* LaMg5Rh2 (space group Immm): r²SCAN density of electronic states at ε_F 0.46 per eV per atom
* Co2FeSi (space group P4/mmm): r²SCAN density of electronic states at ε_F 0.25 per eV per atom
* ordered Hf0.2Ti0.8Fe (space group P4/mmm): r²SCAN density of electronic states at ε_F 0.18 per eV per atom
* Ba2Pd2Cu (space group Immm): r²SCAN density of electronic states at ε_F 0.38 per eV per atom